DFT results

When PtGa2O5 (No. 12) is calculated with HSE, the total magnetic moment per atom is 0.0 μB per atom. When Li2VO3 (No. 15) is calculated with r2SCAN+U (remark: the magnetic order is undecided), the total magnetic moment per atom is 0.2 μB per atom. When SrAlTh2TaO9 (P21) is calculated with r²SCAN, the total magnetic moment per atom is 0.0 μB per atom. When Th3Ni3Sb4 (No. 220) is calculated with r²SCAN, the total magnetic moment per atom is 0.0 μB per atom. We ran r2SCAN+rVV10 on vacancy-ordered double perovskite cesium tellurium chloride and found that its total magnetic moment per atom is 0.0 μB per atom. We ran r2SCAN+U on cubic CsFeO2 and found that its total magnetic moment per atom is 0.0 μB per atom. When KCaCrO4F (No. 14) is calculated with r²SCAN, the total magnetic moment per atom is 0.0 μB per atom. When Ag2CdSiTe4 (No. 31) is calculated with r²SCAN, the total magnetic moment per atom is 0.0 μB per atom. When ScZr2 (No. 63) is calculated with r²SCAN, the total magnetic moment per atom is 0.0 μB per atom. We ran r²SCAN on Sn2Ge3PI (No. 43) and found that its total magnetic moment per atom is 0.0 μB per atom. When TiMn3 (Fm-3m) is calculated with r²SCAN, the total magnetic moment per atom is 0.2 μB per atom. We ran HSE on beta-germanium telluride and found that its total magnetic moment per atom is 0.0 μB per atom.